Q: What does r²SCAN+rVV10 give for a single Mo adatom on Cu(111) with Mn in a quarter of its top layer (remark: not checked against measurements; the search for paths was incomplete; functionals disagree on its spin; the added element's arrangement is assumed)?
A: The Ea for hopping along the fast-diffusion direction is 0.037 eV.

Q: What does PBEsol ΔSCF on r²SCAN+rVV10 geometries give for a surface O atom (bonded to 4 La; 0.9 Å below the adsorbate-free surface's top heavy atom) beside reacted SiMe3Cl (split into C3H9Si (on O) and Cl (on La)) on La₂O₃(0001) (hexagonal phase, clean surface) (coverage 0.83 per nm²) (remark: its lab check passed, but had no case like this; other products may be lower; a little less sure, as it converged slowly)?
A: The O 1s core-level binding energy (CLBE, from the surface's pre-adsorption vacuum level, aligned to one measured peak) is 533.33 eV.

Q: What does r2SCAN give for a complex of a N substitutional on O and an Y substitutional on Zr in ZrSiO₄ (space group I4₁/amd, No. 141) (in its lowest form at each charge) (remark: the supercell may bias an open shell's anisotropy; not checked against measurements)?
A: The dE_f/dε for biaxial strain in the (001) plane, tension positive, q = 0 is -193 meV/%, the lowest slope of formation energy vs. tensile strain among defect orientations, uniaxial stress along [100], charge 0 is -121 meV/% and the rate of change of the formation energy with uniaxial-stress tensile strain along [100], q = 0, highest value over orientations is -63 meV/%.

Task: estimate the HSE06 on r²SCAN geometries result for Ag_i in amorphous Ga₂O₃ (charge +1, Fermi level at mid-gap, mean over cells' lowest sites) (remark: not checked against measurements; a learned potential made the glass).
Answer: incorporation energy relative to an isolated Ag atom -2.52 eV

Q: What does PBEsol give for the Ba₃Hf₂O₇ member of the Ruddlesden-Popper homologous series ((001) film at -2% biaxial strain, space group Ccce, the ideal Ruddlesden-Popper cell's axes a ≤ b, single domain at 0 K and fixed strain) (remark: not checked against measurements)?
A: The out-of-plane dielectric constant between fields of ±1 MV/cm is 25.4, the out-of-plane induced polarization at 1 MV/cm is 2.16 μC/cm2 and the volumetric energy storage density (ESD) at 1 MV/cm applied across the film thickness is 1.08 J/cm³.

Q: What does DD-PBE0 on HSE06 geometries give for F on O's site next to a vacancy of Mg in MgO (space group Fm-3m) (charge +1, spin 1, about Cs symmetry, nucleus: O with 5 Mg at 2.04 to 2.08 Å, 3.04 Å from the atom with the most spin, mean of 2 alike) (remark: HSE06, which gave the structure, may spread the hole too far)?
A: The ¹⁷O A_iso is -5.99 MHz, the uniaxial hyperfine constant b of the oxygen-17 nucleus (A∥ = a + 2b) is -5.95 MHz, the ¹⁷O CQ is -0.86 MHz and the ∫(ρ↑ − ρ↓) dV over the atom's Voronoi cell is 0.076 electrons.

Q: What does r²SCAN+rVV10 give for the reaction Si-H* + Si(NMe2)4 → Si-Si(NMe2)3* + HNMe2 (ligand exchange on a hydrogen-ended surface) on H/Si(100)-(2×1) with one H at each end of every dimer (1.18 nm² cell) (remark: its k-points omit Γ, so the gap may be too wide)?
A: The highest occupied orbital energy E_HOMO of the unreacted slab (vacuum level at zero) is -5.26 eV, the E_LUMO − E_vac of the slab before reaction is -3.56 eV, the E_HOMO − E_vac of the slab after the reaction step with any gaseous product removed is -4.69 eV and the slab LUMO energy relative to vacuum after the reaction step (any gaseous product removed) is -3.00 eV.

Q: What does PBEsol on r²SCAN+rVV10 geometries give for Zn-substituted BaZrO₃ perovskite (1 Zn replacing Zr, 1 O vacancy, 8-f.u. cell) (lowest arrangement found, stress-free, space group Cm, pseudocubic axes a ≤ b ≤ c) (remark: not checked against measurements; its symmetry isn't settled)?
A: The average Born effective charge of Ba along the a axis is 2.69 e, the avg. Ba Born effective charge (BEC, bb component) is 2.69 e, the ⟨Z*cc⟩ of Ba is 2.84 e, the average Born effective charge of Zr along the a axis is 5.89 e, the avg. Zr Born effective charge (BEC, bb component) is 5.89 e and the ⟨Z*cc⟩ of Zr is 5.63 e.

Q: What does r2SCAN give for Cd diffusion by exchange with a vacancy in PtAl₂ (space group Fm3̄m, No. 225) (on Al's site, paired with a vacancy of Al) (remark: this method missed its lab check)?
A: The diffusion activation energy at constant vacancy concentration is 0.83 eV.

Q: What does r²SCAN on HSE06 geometries give for a complex of an Al substitutional on Hf and a S substitutional on O in monoclinic HfO₂ (space group P2₁/c, No. 14) (charge 0, spin 1/2, on the O site with 3 Hf at a mean 2.08 Å, about C1 symmetry) (remark: this charge is never the stable one)?
A: The total spin population on the Al atoms is 0.00 electrons, the total spin population on the Hf atoms is 0.05 electrons, the total spin population on the O atoms is 0.49 electrons and the total spin population on the S atoms is 0.46 electrons.

Task: estimate the DD-r²SCAN result for a Sr substitutional on Al in wurtzite AlN (net spin 2 μB at charge +1 and 1 μB at charge 0) (remark: such values missed their lab check).
Answer: classical (Franck-Condon) emission energy for radiative electron capture at charge +1 4.51 eV, vertical excitation energy from the defect level to the CBM, initial charge state 0 6.21 eV, vertical optical emission energy, defect to valence band, charge 0 before capture 0.44 eV and vertical hole photoionization energy of the defect in charge state +1 2.14 eV

Q: What does LAK on r²SCAN geometries give for an O atom (bonded to 3 Ga; to 2 Ga without the defect; 2.83 Å from the defect) at an O vacancy with one H 3.6 Å away (charge -1; as H on metal; the missing O was bonded to 1 Ga and 3 Zn; the metals nearest to the vacant site are Zn at 1.2 Å, Ga at 1.6 Å, Zn at 2.4 Å, Ga at 3.0 Å and Ga at 3.5 Å) in amorphous In-Ga-Zn-O (In:Ga:Zn = 1:3:2) (remark: such values missed their lab check; a learned potential made the glass; metals trap two of the electrons, and in HSE06 such forms are almost never as stable as charge +1)?
A: The oxygen-17 quadrupolar coupling C_Q is 3.87 MHz.

Q: What does ωB97M-V//ωB97X-D3(BJ) give for gaseous W(GeH2Br)Br4?
A: The spin multiplicity M of the ground electronic state is 2.

Task: estimate the rev-vdW-DF2//r²SCAN+rVV10 result for the ligand transfer F* + B(OCH3)3 → OCH3* + BF(OCH3)2, which hands OCH3 to a top La atom (originally bonded to 9 F) on (0001) LaF₃ (1.33 nm² cell) (remark: r2SCAN+rVV10 missed its lab check on barriers; a higher saddle may lie on the way; a lower path may exist; other bonds change too; the saddle covers only a later part of the step).
Answer: largest cumulative energy rise from any state to a later one on the reaction and desorption pathway 1.35 eV

Task: estimate the HSE06 result for Ta on Hf's site next to Y on Hf's site in HfZrO4 (space group Pc) (an ordered alloy, in its lowest form at each charge) (remark: the supercell may bias an open shell's anisotropy; not checked against measurements).
Answer: sensitivity of the defect formation energy to biaxial tensile strain in the (001) plane, charge state -1, electron chemical potential at the VBM -79 meV/% and strain sensitivity of the charged-state formation energy at the VBM, q = -1, uniaxial tensile stress along [100], signed per unit tensile strain -3 meV/%

Q: What does r2SCAN give for P on C's site at the Si core of the Lomer edge dislocation in SiC (space group F-43m) (Burgers vector 1/2⟨110⟩, line along ⟨110⟩, glide plane (001), core structure: 5/7 ring, one defect per 12.3 Å of line) (remark: the crystal between the cell's cores is strongly sheared)?
A: The P nearest-neighbour distance at the dislocation core (q = +1) is 2.24 angstrom, the Löwdin Q(P), core site, charge state +1 is -0.16 e, the separation between the most favourable binding site and the centre of the dislocation core in charge state +1 is 1.1 angstrom and the Voronoi excess volume, before segregation, of its most favourable core site at charge +1 is 32.7 %.

Task: estimate the rev-vdW-DF2//r²SCAN+rVV10 result for the reaction NMe2* + H* → HNMe2 (ligand's removal by adsorbed hydrogen; following HNMe2 → NMe2* + H*) on Co(0001) surface, no adsorbates or surface termination groups (0.84 nm² cell) (remark: not checked against measurements).
Answer: ΔE‡ 1.10 eV, barrier for the back reaction of the adsorbed products 1.15 eV and max(Ej − Ei) over all states i and later states j of the reaction path, including the desorbed state 1.10 eV

Q: What does optB88-vdW//rev-vdW-DF2 give for the reaction CoCl2* → CoCl* + Cl* on Si-terminated CoSi2(111) precovered with 10.8 H per nm² (1.12 nm² cell) (remark: the same calculation in rev-vdW-DF2 missed its lab check on clean surfaces' barriers)?
A: The Ea from the adsorbed reactant is 1.03 eV, the Ea of the reverse step, with the products adsorbed apart as the reference is 1.49 eV, the transition-state energy referenced to the vapour-phase reactant is -2.30 eV and the transition-state destabilisation relative to the clean surface, both energies referenced to the gas (positive = less stable) is 0.81 eV.

Task: estimate the transition-state theory on rev-vdW-DF2//r²SCAN+rVV10 result for the reaction O-H* + O-B(OEt)2* → (O)2B(OEt)* + EtOH (later ligand exchange; following O-H* + B(OEt)3 → O-B(OEt)2* + EtOH; the grafted B is bonded to one O of the surface) on a-SiO₂ (4.1 OH/nm²) (1.45 nm² cell) (remark: r2SCAN+rVV10 missed its lab check on barriers; one patch of a glass that a learned potential made; the products lie above the transition state).
Answer: log10 of the barrier-crossing rate constant (k in s⁻¹) at 100 °C 1.1, log10 of the barrier-crossing rate constant (k in s⁻¹) at 200 °C 3.2, log10 of the barrier-crossing rate constant (k in s⁻¹) at 300 °C 4.6 and log10 of the barrier-crossing rate constant (k in s⁻¹) at 400 °C 5.5

Q: What does PBEsol on HSE06 geometries give for a complex of a Ca substitutional on Ga and a Si substitutional on Ga in monoclinic Ga₂O₃ (charge +1, spin 1/2, on the Ga site with 4 O at a mean 1.84 Å and the Ga site with 6 O at a mean 2.00 Å, about C1 symmetry, nucleus: Ca with 6 O at 2.18 to 2.32 Å, part of the defect, 2.32 Å from the atom with the most spin)?
A: The ⁴³Ca quadrupolar coupling constant CQ is -2.58 MHz and the ∫(ρ↑ − ρ↓) dV over the atom's Voronoi cell is -0.002 electrons.

Q: What does HSE06 on r²SCAN geometries give for an O atom (bonded to 1 In and 2 Ga; 2.55 Å from the defect) at an O vacancy holding one H (charge -1; as H on metal; the missing O was bonded to 4 In; nearest metals In at 2.1 Å, In at 2.2 Å, In at 2.3 Å, In at 2.4 Å and Ga at 2.7 Å) in a-In-Ga-O (cation ratio In:Ga = 2:1) (remark: such values missed their lab check; a learned potential made the glass; it may ionize in a larger cell; metals trap two of the electrons, and in HSE06 such forms are almost never as stable as charge +1)?
A: The oxygen-17 quadrupolar coupling C_Q is 5.49 MHz.

Q: What does r2SCAN give for Li_W substitutional defect in amorphous WSi₂ (mean over sites) (remark: not checked against measurements; a learned potential made the glass)?
A: The E_f of the substitutional defect relative to bulk Li and bulk W is 0.74 eV.

Q: What does HSE06 give for an O vacancy with added N near the interface of orthorhombic HfO2(100) on amorphous SiO2 (0.3 Å into the orthorhombic HfO2 from interface 1) (remark: one site in one model)?
A: The M_tot (spin) for charge state -1 is 0.00 μ_B, the shortest bond length of the N atom, to Si, charge state -1 is 1.624 angstrom and the net atomic charge on the N atom from IAO population analysis, charge state -1 is -1.02 e.

Q: What does r2SCAN give for TiN (space group Fm3̄m, No. 225) (in shear on (111) along [11-2], other stresses relaxed)?
A: The Ti-N bond length (most elongated bond of this type) under a shear strain of 0% is 2.116 angstrom, the Ti-N bond length (most elongated bond of this type) under a shear strain of 1.4% is 2.122 angstrom, the Ti-N bond length (most elongated bond of this type) under a shear strain of 3.5% is 2.133 angstrom, the Ti-N bond length (most elongated bond of this type) under a shear strain of 7% is 2.152 angstrom, the Ti-N bond length (most elongated bond of this type) under a shear strain of 10.5% is 2.173 angstrom and the Ti-N bond length (most elongated bond of this type) under a shear strain of 14% is 2.196 angstrom.